DFT results

amorphous Ga-Zn oxide (Ga:Zn = 1:1), Zn atom (bonded to 3 O and 1 H; to 4 O without the defect; 1.84 Å from the defect) at an O vacancy holding one H (charge -1; as H on metal; the missing O was bonded to 2 Ga and 2 Zn; nearest metals Ga at 1.7 Å, Zn at 2.1 Å, Ga at 2.3 Å, Zn at 2.4 Å and Zn at 2.8 Å) by r²SCAN (remark: not checked against measurements; a learned potential made the glass; it may ionize in a larger cell; metals trap two of the electrons; without the cell's charged background, about 0.2 eV higher per unit of positive charge; with the core hole its sign may differ) => Zn 1s binding energy shift in the initial-state approximation, relative to the Zn mean in the pristine film 0.14 eV, defect-induced initial-state shift in the Zn 1s binding energy of the same atom 0.68 eV
amorphous In-Ga-Zn-O (In:Ga:Zn = 1:3:6), Zn atom (bonded to 5 O; 2.43 Å from the defect) at interstitial H (charge +1; as a hydroxyl; nearest metals Zn at 2.3 Å, Zn at 2.4 Å, Zn at 2.5 Å, Ga at 2.8 Å and Zn at 2.8 Å) by r²SCAN (remark: not checked against measurements; a learned potential made the glass; without the cell's charged background, about 0.2 eV higher per unit of positive charge; with the core hole its sign may differ) => Zn 1s binding energy shift in the initial-state approximation, relative to the Zn mean in the pristine film -0.03 eV, defect-induced initial-state shift in the Zn 1s binding energy of the same atom 0.37 eV
a-GaZnO (Ga:Zn = 1:5), Zn atom (bonded to 4 O; 3.49 Å from the defect) at interstitial H (charge -1; as a hydroxyl; nearest metals Zn at 2.4 Å, Zn at 2.6 Å, Zn at 2.7 Å, Zn at 2.7 Å and Zn at 2.7 Å) by r²SCAN (remark: not checked against measurements; a learned potential made the glass; metals trap two of the electrons, and in HSE06 such forms are almost never as stable as charge +1; includes a lasting rearrangement of the glass; without the cell's charged background, about 0.2 eV higher per unit of positive charge; with the core hole its sign may differ) => Zn 1s binding energy shift in the initial-state approximation, relative to the Zn mean in the pristine film 0.29 eV, defect-induced initial-state shift in the Zn 1s binding energy of the same atom 0.76 eV
amorphous In-Ga-Zn-O (In:Ga:Zn = 2:1:3), Zn atom (bonded to 5 O; 3.37 Å from the defect) at an O vacancy holding one H (charge +1; as H on metal; the missing O was bonded to 1 In, 1 Ga and 2 Zn; nearest metals Zn at 1.8 Å, Zn at 1.9 Å, In at 2.2 Å, Ga at 2.3 Å and Zn at 3.4 Å) by r²SCAN (remark: not checked against measurements; a learned potential made the glass; without the cell's charged background, about 0.2 eV higher per unit of positive charge; with the core hole its sign may differ) => Zn 1s binding energy shift in the initial-state approximation, relative to the Zn mean in the pristine film -0.19 eV, defect-induced initial-state shift in the Zn 1s binding energy of the same atom 0.09 eV